With rev-vdW-DF2, we obtain for an ordered monolayer of the phosphonic acid C18H39O3P (R-PO(OH)2 → RPO3* + H2, R = octadecyl) on bare Ir(111) (3.93 molecules per nm², 1 per cell) (remark: this kind of calculation missed its lab check; such tilts were far too large) an inclination of the molecular tails to the surface normal of 46 degrees.